Computed values

α-cristobalite SiO2(101) with 4.9 single silanols per nm², reaction Ge-O-H* + SiH3(NiPr2) → Ge-O-SiH3* + HNiPr2 (next cycle's ligand exchange; following O-H* + GeCl4 → O-GeCl3* + HCl and then O-GeCl3* + H2O → O-GeCl2(OH)* + HCl and then O-GeCl2(OH)* + H2O → O-GeCl(OH)2* + HCl and then O-GeCl(OH)2* + H2O → O-Ge(OH)3* + HCl; the grafted Ge is bonded to one O of the surface), 1.63 nm² cell; HSE06-D3(BJ)//r2SCAN+rVV10; calculated band gap of the thin slab before the reaction step (surface states included) 7.57 eV; pre-reaction HOMO level of the slab relative to E_vac -9.00 eV; slab LUMO energy relative to vacuum before the reaction step -1.44 eV; calculated band gap of the thin slab after the reaction step (surface states included, any gas-phase product removed) 7.19 eV; vacuum-aligned highest occupied eigenvalue of the slab in the final state without any gas-phase product -8.83 eV; energy of the slab's lowest unoccupied state relative to the vacuum level after reaction and removal of any gas-phase product -1.65 eV